Calculated properties

Compound, Symmetry, System, Method, Mean atomic volume [Å³ per atom]
hexagonal Co₂AgPd, P6̄m2, 4:4 superlattice, PET-OMat-S (machine-learned potential), 14.0
monoclinic Ga₄PAsBiSb, Cm, 1:1 superlattice, r²SCAN, 25.8